Simulation summary

DFT-HSE06 run on an adatom of Cs on free-standing monolayer h-BN (remark: lacks dispersion, which matters here; such sites, shapes and spins missed their lab check) finished: d(Cs–N) to the nearest neighbour at q = 0 = 4.85 Å, Bader partial charge on the Cs atom, cell charge 0 = 0.09 e